First-principles data

crystal & symmetry & case & functional & remark & ionization energy [eV] \\
\hline
ZrSnS4 & - & (110) film, about 8 Å thick ({100} on the underlying cubic axes), with Se for the outermost S & PBE & - & 5.84 \\
Ge$_{2}$SeTe & P2$_{1}$/m, #11 & two-dimensional (2D) nanosheet, 1 layer thick & r2SCAN+rVV10 & - & 4.53 \\
(110)-oriented CaHF surface & F$\bar{4}$3m, #216 & 5.8-Å-thick slab & HSE06@PBE & - & 5.47 \\
(001)-oriented TiHfO$_{4}$ surface & C2/m, #12 & 13.1-Å-thick slab & PBE & - & 6.68 \\
(11$\bar{2}$0)-oriented AlGaN$_{2}$ surface & P3m1, #156 & 7.9-Å-thick slab & LDA & - & 6.00 \\
Ba2YNbO6 & Fm-3m & (110) surface, 6.0 Å film & PW91 & - & 4.71 \\
Ga$_{2}$TeSe & R3m, #160 & two-dimensional (2D) nanosheet, 1 layer thick & r2SCAN & doubtful & 5.33 \\
α-As2Te3 & C2/m & (100) surface, 7.0 Å film & BLYP & - & 4.44 \\